rev-vdW-DF2 predicts that the SiHCl3* → SiHCl2* + Cl* step on CsCl-type RuSi(110) with Ru/Si termination and a CO precoverage of 6.2 nm⁻² (cell cross-section 0.97 nm^2) (remark: DFT didn't follow the whole path) has a chlorine-silicon distance in the activated complex (bond being broken) of 2.23 angstrom, a rigid-slab imaginary frequency at the first-order saddle point, given as a positive number of 69 1/cm, a net QTAIM charge on the adsorbate in the transition state of -0.19 e and a ZPE correction to Ea,fwd of -0.02 eV.
rev-vdW-DF2 predicts that SiClI* → SiI* + Cl* on the Mo/Si-terminated (110) surface of tetragonal MoSi2 has a chlorine-silicon distance in the activated complex (bond being broken) of 4.33 angstrom, a rigid-slab imaginary frequency at the first-order saddle point, given as a positive number of 51 1/cm, a net QTAIM charge on the adsorbate in the transition state of -0.87 e and a ZPE correction to Ea,fwd of -0.01 eV.